| Crystal | Symmetry | Case | Method | Remark | Result |
|---|---|---|---|---|---|
| tetragonal Pd$_{5}$TaSi | P4/mmm | - | LDA+SOC | - | N(E) within ~0.2 eV of E$_{F}$ 0.734 states/eV per atom |
| Ag2Cr2O7 | C2/m | - | GGA-PBEsol | doubtful | hole eff. mass (directional harmonic avg.) 1.315 m_e |
| tetragonal Co$_{2}$MoW | P4/mmm | - | DFT-LDA | - | heat of formation 0.0 eV per atom |
| BiInSnTe$_{4}$ | - | free-standing 2D crystal, uniaxial ε = +1% along the shortest lattice translation | GW (G0W0@PBE) | - | calculated minimum vertical band gap 1.028 eV |